When a two-dimensional (2D) nanosheet of ordered W0.5Mo0.5Se2 (uniaxial strain of -0.75% in the sheet plane, transverse to the shortest primitive vector) is calculated with PET-MAD-S 1.6 (machine-learned potential) (remark: without LO-TO splitting), the highest phonon wavenumber at q = 0 (without LO–TO splitting) is 340 cm-1.